We ran r²SCAN on Cd on B's site at the B core of the 30° Shockley partial in BAs (F-43m) (Burgers vector 1/6⟨112⟩, line along ⟨110⟩, glide plane (111), core structure: glide set, with its core atoms paired along the line, one defect per 13.5 Å of line) and found that its distance from Cd to its nearest atom (in the bulk, charge -1) is 2.39 Å and its Löwdin charge of Cd (in the bulk, charge -1) is 1.34 e.